LDA run on MgGe2SnS5 (P3m1) finished: ΔEf = -0.59 eV/atom
GGA-PBEsol run on MoS4W, free-standing 2D crystal finished: ionization potential = 5.86 eV